Simulation summary

hexagonal wurtzite AlN with compensating cation and N vacancies at sublattice site fractions of 4.17% and 4.17% respectively (σ = 0, Al46N46 cell, lowest unconstrained +P → −P path found for 48 f.u.) was studied in LDA (remark: not checked against measurements), where its activation barrier for ferroelectric switching equals 54.5 meV per formula unit.
Within scalar-relativistic LDA, the gold–thallium neutral-atom pair in isolation (lowest-lying state found, central collision (b = 0), energy in the centre-of-mass frame) (remark: not checked against measurements; lacks spin-orbit coupling, which matters here) is found to have an apsis of the collision at 1 eV of 1.988 Å, an apsis of the collision at 3 eV of 1.921 Å, an apsis of the collision at 10 eV of 1.775 Å, an apsis of the collision at 30 eV of 1.577 Å and an apsis of the collision at 100 eV of 1.310 Å.
the reaction Ir(MeCp)(cod)* → Ir(cyclo[CCH2CH2CHCHCH2CH2CH])(MeCp)* + H* on Ir(111) precovered with 1.2 (MeCp) per nm² (1.61 nm² cell, cod: 1,5-cyclooctadiene) was studied in harmonic transition-state theory on optB88-vdW//rev-vdW-DF2 (remark: the same calculation in rev-vdW-DF2 missed its lab check on clean surfaces' barriers; the barrier may be too high, as the path starts above the reactants' lowest state; any barrier to entering the layer is left out; may be too fast, as any rise to the separated fragments isn't counted), where its log10 of the reactive sticking coefficient at 300 °C, neglecting site blocking by the layer equals -1.9.
(Ga, Ta) co-doped rutile TiO2 with 2 Ga and 2 Ta on Ti sites in 8 formula units (lowest-energy atomic arrangement found, Imm2 after optimization at zero stress, referred to ideal rutile axes a ≤ b) was studied in LDA (remark: not checked against measurements), where its unit-cell edge length a equals 4.591 Å, its b equals 4.591 Å, its cell parameter along the c axis equals 2.958 Å, its unit-cell volume per formula unit (V/Z) equals 31.17 Å^3 and its maximum angular distortion of the unit cell from 90° equals 0.3 deg.
Within rev-vdW-DF2//r2SCAN+rVV10, MeSO3H adsorbed on hydroxylated α-Al2O3(0001), with 15.3 bridging OH per nm² (coverage 0.73 per nm², intact) (remark: not checked against measurements; at best metastable, as a reacted form is lower in r2SCAN+rVV10) is found to have an E_ad (negative values indicate attraction to the surface) of -0.58 eV.
Si-Si oxidation in the Si(OH)2F-SiH3 silicon cluster model by H2O2(aq) (with 3 extra water molecules treated explicitly, 1 mol L⁻¹ etchant, oxidation via a multistep mechanism) was studied in PBE0-D3(BJ)/SMD//B3LYP-D4 (remark: this method missed its lab check), where its Gibbs free energy of activation ΔG‡ at 25 °C for the greatest climb from the reactants or any previously reached minimum equals 66.4 kJ mol⁻¹ and its decadic logarithm of the Eyring–Polanyi rate per bond in s⁻¹ at 25 °C with etchant at 1 mol dm⁻³ equals 1.2.
HN(CH3)2 adsorbed on Mo(110) was studied in detailed balance with unit sticking on RPBE//rev-vdW-DF2 (remark: the same calculation in rev-vdW-DF2 missed its lab check on binding energies), where its log10 of the rate constant for desorption in s⁻¹ at 200 °C equals 12.6, its log10 of the rate constant for desorption in s⁻¹ at 300 °C equals 13.3 and its log10 of the rate constant for desorption in s⁻¹ at 400 °C equals 13.7.
Within PBEsol + defect scattering theory, a substitutional Ca atom in Cu (Fm-3m) is found to have a dρ_0/dc (c → 0) of 4.63 μΩ cm per at.%.
the reaction SiH3SiH2* → SiH3* + SiH2* on Si-terminated TiSi(210) (axes b < c < a) was studied in harmonic transition-state theory on RPBE//rev-vdW-DF2, where its log10 of the forward rate constant in s⁻¹ at 200 °C equals 3.8, its log10 of the forward rate constant in s⁻¹ at 300 °C equals 5.4, its log10 of the forward rate constant in s⁻¹ at 400 °C equals 6.6 and its 300 °C reverse rate constant per site at unit coverages, log10(k/s⁻¹) equals 8.0.
The removal of one surface atom as H2O(g) on originally bare (10-10) face of wurtzite-type ZnO after uptake of 1.5 HBr molecules per square nanometer (1.34 nm² surface cell) was studied in RPBE//r2SCAN+rVV10 (remark: not checked against measurements; an upper bound), where its lowest removal energy found among the sites, with any ligands supplied by the surface equals 2.85 eV.
Within r2SCAN on r2SCAN+rVV10 geometries, a surface O atom (bonded to Ga and In, and to O of the adsorbate; 2.3 Å below the adsorbate-free surface's top heavy atom) beside adsorbed atomic O on InGaZnO4 (amorphous, bare surface) (surface coverage 0.86 nm⁻²) (remark: one small patch, and a learned potential made the glass; a bond of the surface opens) is found to have a Bader effective charge of oxygen in the ground state of -0.72 e.
LiCa2Ge3 (Pnnm) (r2SCAN structure, axes c < a < b) was studied in LAK, where its Sharvin conductance per unit area through the (001) plane equals 0.304 ×10¹⁵ S/m², its Sharvin conductance per unit area through the (100) plane equals 0.120 ×10¹⁵ S/m², its Sharvin conductance per unit area through the (010) plane equals 0.0392 ×10¹⁵ S/m², its Sharvin conductance per unit area through the (110) plane equals 0.0914 ×10¹⁵ S/m², its Sharvin conductance per unit area through the (101) plane equals 0.285 ×10¹⁵ S/m² and its Sharvin conductance per unit area through the (011) plane equals 0.283 ×10¹⁵ S/m².
Within r2SCAN+rVV10//rev-vdW-DF2, the dissociation of adsorbed CH3C(C)NH2 into adsorbed CH2C(C)NH2 and H on Co(0001) (remark: the same calculation in rev-vdW-DF2 missed its lab check; the program warned about an electronic state) is found to have an activation energy (E_a) relative to the adsorbed reactant state of 0.98 eV.
wurtzite AlN with 16.7% Zn and 16.7% Si on the cation sublattice (single-domain (0001) epitaxial film, 0% biaxial strain, alloy modeled by one Al32Zn8Si8N48 SQS) was studied in PBEsol (remark: the same calculation in r2SCAN+rVV10 missed its lab check), where its out-of-plane d33,f of a substrate-clamped film equals 3.49 pm/V.
heavily doped Ge (Fd-3m) with Sb substituting for 0.463% of the host atoms (2.0×10²⁰ cm⁻³) (neutral dopants arranged periodically, fixed undoped r2SCAN cell, without spin-orbit interaction, E_c evaluated at L) was studied in LAK on r2SCAN geometries (remark: the same calculation in HSE06 missed its lab check), where its theoretical Δ(E_C − E_V) on doping for the host-like band edges equals -0.007 eV.
A Se atom occupying an O lattice site in monoclinic HfO2 (O sublattice position coordinated by 3 Hf atoms, mean separation 2.08 Å, total spin magnetization 0 μB (charge state 0), 1 μB (charge state -1)) was studied in DD-r2SCAN, where its E(-/0) - E_VBM equals 6.04 eV and its E_CBM - E(-/0) equals 0.54 eV.
The band of the wag of SiH2 bonded to two Si (2 modes per cell) at the reacting site before the step H* + H* → H2(g) (with both atoms from the first of two neighbouring top atoms that aren't dimerised (SiH-H and SiH-H); each site atom also has an outer H) on H-covered Si(001)-2×1 (2.4 nm² cell) was studied in rev-vdW-DF2, where its intensity-weighted mean harmonic frequency equals 635 cm⁻¹.
Within LDA, Ruddlesden-Popper-type Sr3Ti2O7 (epitaxial (001) film at 0% misfit strain, I4/mmm symmetry, axes referred to the undistorted Ruddlesden-Popper cell, a ≤ b) (remark: the same calculation in PBEsol on the r2SCAN+rVV10 structure missed its lab check) is found to have an optical dielectric constant along the a axis of 5.55, an ε_∞ along b of 5.55 and an optical permittivity ε_∞ along c of 5.28.
thermal ALD of RuAl on Al-terminated RuAl(100) from Ru(tmm)(CO)3, then Al(C2H5)3 (doses: 10 Pa for 2 s then 100 Pa for 10 s, with 5 s purges, tmm: trimethylenemethane) was studied in a mean-field microkinetic model on rev-vdW-DF2 (worse than guessing on published processes) (remark: this model missed its lab check; growth from the precursor alone may be false; the model has no sink for the precursor's carbon, so any that stays limits growth; no growth of RuAl, with solid C favoured; that may be false, as this functional puts deposition too far uphill; the co-reactant alone keeps depositing its own metal; not yet steady), where its net growth per cycle (GPC) of Al at 200 °C equals 0.038 atoms/nm² and its net growth per cycle (GPC) of Ru at 200 °C equals 0.00 atoms/nm².
Within ωB97M(2)//PBE0-D3(BJ), the gas-phase reaction SiF4 + H2S → SiF3(SH) + HF (remark: not checked against measurements) is found to have a reaction enthalpy at 298 K of 89.8 kJ mol⁻¹.
N on O's site next to a vacancy of O in β-Ga2O3 (C2/m) (charge 0, spin 1/2, on the O site with 3 Ga at a mean 1.91 Å and the O site with 4 Ga at a mean 2.01 Å, about Cs symmetry, nucleus: O with 3 Ga at 1.84 to 1.94 Å, 3.48 Å from the atom with the most spin, mean of 2 alike) was studied in PBEsol on HSE06 geometries (remark: this charge is never the stable one), where its a_iso(¹⁷O) equals -10.0 MHz, its ¹⁷O axial hyperfine parameter b with A∥ = a + 2b equals -1.06 MHz, its ¹⁷O nuclear quadrupole coupling e²Qq/h equals 6.54 MHz and its integrated spin magnetization in the atom's Voronoi volume equals 0.011 electrons.
A Ni vacancy defect in Al3Ni5 (Cmmm) (the 4h Ni site, with the a axis shorter than b) was studied in RPBE + defect scattering theory (remark: not checked against measurements), where its Δρ_0,avg/c in the dilute limit equals 17.8 μΩ cm per at.%.
Within r2SCAN+rVV10, one H2O molecule in Si2N2O (amorphous) (transition state at a single cell's bottleneck: centre to nearest atom of the empty glass 1.94 Å, shortest guest–glass separation H···O 1.62 Å) (remark: a learned potential made the glass; for the intact gas, which may also react with the glass; the gas reacts beyond the saddle) is found to have an atoms-in-molecules (AIM) net molecular charge of -0.11 e, a bond length (maximum over the molecule's bonds) of 0.992 Å, a largest single-atom displacement of the glass network of 0.43 Å and a strain energy stored in the glass of 1.63 eV.
Within r2SCAN-D4//ωB97X-D3(BJ), the gas-phase ion-pair formation e⁻ + HfCl(OEt) → HfCl⁺ + OEt⁻ + e⁻ (remark: not checked against measurements; the spin-orbit correction may lower a closed shell slightly too much) is found to have a 0 K thermochemical threshold energy of 10.60 eV.
Within r2SCAN with HSE06 band edges, Y on Mg's site in rutile MgF2 (P42/mnm) (with the pure elements as reservoirs) (remark: not checked against measurements) is found to have a defect formation energy with E_F halfway between the VBM and CBM of -1.84 eV and a most stable charge state with the Fermi level at midgap of 1 e.
Within r2SCAN, a B atom occupying a Si lattice site adjacent to an O atom occupying a N lattice site in β-Si3N4 (P63/m) (charge 0, Cs symmetry, atom: the defect's O, with 2 Si as neighbours) is found to have a maximum eigenvalue of the atom's 3×3 on-site Hessian block (all other atoms frozen) of 44.2 eV/Å², an on-site force constant along the intermediate principal axis (all other atoms fixed) of 16.0 eV/Å² and a minimum principal value of the onsite force-constant tensor Φ_ii (all other atoms clamped) of 7.86 eV/Å².
the intermediate in the aqueous oxidation of the Ge-Si bond of GeH2(SiH3)-SiH3 (a cluster model of SiGe) by HO2⁻ (3 further explicit waters, etchant at 1 mol/L, multistep oxidation; at this point: with the bond whole) was studied in B3LYP-D4/C-PCM, where its Ge(central)–Si(leaving) bond length equals 2.595 Å.
the surface reaction SiBrCH3(ad) → CH3(ad) + SiBr(ad) on Si-terminated MoSi2(10-11) (hexagonal phase) was studied in harmonic transition-state theory on optB88-vdW//rev-vdW-DF2 (remark: the same calculation in rev-vdW-DF2 missed its lab check on barriers), where its log10 of the forward rate constant in s⁻¹ at 200 °C equals -0.4, its log10 of the forward rate constant in s⁻¹ at 300 °C equals 1.9, its log10 of the forward rate constant in s⁻¹ at 400 °C equals 3.5 and its 300 °C reverse rate constant per site at unit coverages, log10(k/s⁻¹) equals 1.1.
Within LAK + Boltzmann transport with a constant relaxation time, Ni2TaTeSe (Pnma) (at the r2SCAN equilibrium geometry, lattice constants ordered b < a < c) (remark: the same calculation in r2SCAN missed its lab check on Hall coefficients for a constant mean free path; without dispersion, so weakly bound layers or chains may lie too far apart; a component's sign depends on the scattering that is assumed; so anisotropic that a polycrystal's value can lie far from the mean; numerically unsure, as it hardly conducts in one direction) is found to have an ordinary Hall coefficient R_0 at 295 K in a weak field parallel to a (negative for electron-like carriers) of -2.84 ×10⁻¹⁰ m³/C, a low-field Hall coefficient R_0 for H ∥ b at T = 295 K of 0.183 ×10⁻¹⁰ m³/C, an ordinary weak-field Hall coefficient at 295 K with the field along the c axis (negative for electron-like carriers) of 6.06 ×10⁻¹⁰ m³/C and a 295 K ordinary Hall coeff. (low field, avg. over directions, − for electrons, + for holes) of 1.14 ×10⁻¹⁰ m³/C.
Within r2SCAN (VASP), Sb substituting for Ru at an intrinsic stacking fault (ISF) on (111) in Ru (Fm-3m) is found to have a net atomic charge of Sb from Bader analysis, site nearest the fault plane of 0.4 e, a minimum Sb–Ru separation for the site nearest the fault plane of 2.725 Å, an off-center displacement of Sb at the site closest to the fault plane of 0.07 Å, an antimony Bader net charge away from the fault (bulk-like site) of 0.4 e, a smallest antimony–ruthenium separation well away from the fault of 2.760 Å and an off-center displacement of Sb far from the fault of 0.00 Å.
the reaction star-C4* → CCC* + C* on Si-terminated MnP-type RhSi(011) (axes b < a < c) (star-C4: three bare carbon atoms around a fourth) was studied in harmonic transition-state theory on optB88-vdW//rev-vdW-DF2 (remark: the same calculation in rev-vdW-DF2 missed its lab check on barriers), where its log10 of the forward rate constant in s⁻¹ at 200 °C equals 4.0, its log10 of the forward rate constant in s⁻¹ at 300 °C equals 5.7, its log10 of the forward rate constant in s⁻¹ at 400 °C equals 6.8 and its 300 °C reverse rate constant per site at unit coverages, log10(k/s⁻¹) equals 1.5.
the aqueous conversion of [Ru(NH2OH)(OH)(H2O)4]²⁺ (octahedral, doublet, ligand bound by 1 amine N, protonated at O on N) to [Ru(NH2OH)(OH)(H2O)4]²⁺ (octahedral, doublet, ligand bound by 1 O on N, protonated at amine N) (ligand, in any protonation state: hydroxylamine) was studied in ωB97M-V/SMD//B3LYP-D4 with no outer waters (remark: not checked against measurements), where its standard Gibbs free energy change at 25 °C equals 5.8 kJ mol⁻¹.